Calculated properties

When HfTiVN₃ [Imm2] is calculated with optB88-vdW, the magnetic moment per atom is 0.18 μ_B/atom.
We ran r2SCAN on CoPd₂Ni (110) [Pmm2] (10.6 Å thick) (remark: doubtful: it includes the strain energy of another functional's geometry) and found that its surface formation energy is 1.62 J/m^2.
We ran PBE+D3(BJ) on a nanosheet of Bi₄Sb₂Se₉ and found that its CBM depth below vacuum is 4.90 eV.
We ran PBE on In₄AlPAs₄ [R3m] (remark: without LO-TO splitting) and found that its highest phonon wavenumber at q = 0 (without LO–TO splitting) is 343 cm⁻¹.
When the (010) surface of HfZrSi2 [P21/m] (3.8 Å film) is calculated with PW91, the calculated electronic band gap is 0.00 eV.
We ran PBEsol on ZnAg₃ [Imm2] and found that its calculated electronic band gap is 0.00 eV.
When a nanosheet of 3R-WS₂ [R3m] (number of layers: 3) is calculated with r2SCAN+D3(BJ)-ATM (remark: doubtful), the CBM depth below vacuum is 3.98 eV.
When CoNiGeSi [P2₁] is calculated with PBE, the a is 4.576 angstrom, the b-axis length is 4.555 angstrom, the lattice parameter c is 4.585 angstrom, the mass density is 7.588 g cm⁻³, the average distance from each atom to its closest neighbor is 2.369 angstrom and the angle β between the conventional lattice vectors a and c is 90.54 °.
We ran PET-MAD-S 1.6 (machine-learned potential) on Li₂ZnGe (110) [F4̄3m] (4.3 Å thick) and found that its surface formation energy is 0.66 J/m^2.
We ran LDA on Li₂ScBiS₄ (010) [C2/m] (5.7 Å thick) and found that its CBM depth below vacuum is 4.35 eV.
We ran PBE on TaNb₃P₄ [C2] and found that its enthalpy of formation is -1.02 eV atom⁻¹.
When CaCo₂As₂ (100) [I4/mmm] (4.0 Å thick) is calculated with WC, the magnetic moment per atom is 0.00 μ_B/atom.
When SbVC₂ [R3m] is calculated with HSE06, the calculated electronic band gap is 0.29 eV.
When Li₄B₂O₅ [C2/c] is calculated with PBE (remark: doubtful), the hole eff. mass (directional harmonic avg.) is 3.305 mₑ.
When Sb substituting for Pt in PtSeTe [P3m1] (25% Sb) is calculated with PBE, the density of electronic states g(E) within roughly 0.4 eV on either side of the Fermi level is 0.389 states/eV per atom.
We ran PBEsol on Mn₃Ir (0001) [P6₃/mmc] (4.0 Å thick) (remark: doubtful) and found that its density of electronic states g(E) within roughly 0.2 eV on either side of the Fermi level is 1.118 states/eV per atom.
We ran MACE-MPA-0 (machine-learned potential) on Y₂AlGaO₆ [R3̄] and found that its enthalpy of formation is -3.11 eV atom⁻¹.
When the neutral Se vacancy (V(Se)) in Al₂TeSe [R3m] (28 atoms per supercell) is calculated with PBE+D3, the calculated widest DOS gap near the Fermi level EF is 0.609 eV and the calculated E_LUMO − E_HOMO is 0.609 eV.
We ran PBE on α-SnS (110) (7.6 Å thick) and found that its surface formation energy is 0.28 J/m^2.
When the (110) surface of ScInN2 [P4/mmm] (4.6 Å film) is calculated with LDA, the valence band maximum below the vacuum level is 4.06 eV.
We ran PBEsol+SOC on Hf incorporated on the La sublattice (Hf(La)) (site 1 of 2) in α-La₃Al₁₁ (16.7% Hf substitution) and found that its density of electronic states g(E) within roughly 0.4 eV on either side of the Fermi level is 0.412 states/eV per atom.
We ran LDA on HfSnO₄ (010) [Pnc2] (9.8 Å thick) and found that its calculated electronic band gap is 2.34 eV.
When LaScSi (100) [I4/mmm] (8.7 Å thick) is calculated with WC (remark: doubtful: it includes the strain energy of another functional's geometry), the surface formation energy is 1.35 J/m^2.
We ran PBEsol on YMnSi (100) [P4/nmm] (9.7 Å thick) and found that its average distance from each atom to its closest neighbor is 2.514 angstrom, its film thickness (nucleus to nucleus) is 7.793 angstrom and its smallest interatomic separation is 2.316 angstrom.
We ran PBE on La₂AlGaO₆ [R3̄] and found that its enthalpy of formation is -2.96 eV atom⁻¹.
When HfThSi₂O₈ [I4̄m2] is calculated with r2SCAN+rVV10, the enthalpy of formation is -3.52 eV atom⁻¹.
When Na incorporated on the K sublattice (Na(K)) (14-fold site) in K₃Au₃Sb₂ [R3̄m] (1 out of 12) is calculated with PBEsol, the a is 6.134 angstrom, the lattice parameter c is 21.60 angstrom, the avg. dopant–NN distance (14 neighbors) is 3.574 angstrom and the ΔV_atom/V_atom is -0.956 %.
We ran PBEsol on a nanosheet of HfSe₂ and found that its CBM depth below vacuum is 5.04 eV.
We ran PBE on the neutral Si vacancy (V(Si)) in Cr3Si-type Mo₃Si (Si-rich environment, 32 atoms per supercell) and found that its energy of formation is 3.41 eV.
We ran HSE03 on ZrRuN₂ [R3̄m] and found that its calculated direct band gap is 1.652 eV.
When α-quartz SiO₂ (0001) (9.1 Å thick) is calculated with PBE, the CBM depth below vacuum is 4.21 eV. Experimentally, SiO2 (amorphous) has an electron affinity of 0.9 eV (300 K, approximate).
We ran r2SCAN+rVV10 on Bi incorporated on the Ge sublattice (Bi(Ge)) in GeSiO₄ [P2₁/c] (1 out of 8) (remark: doubtful: it includes the strain energy of another functional's geometry) and found that its substitution energy E_sub is 5.62 eV.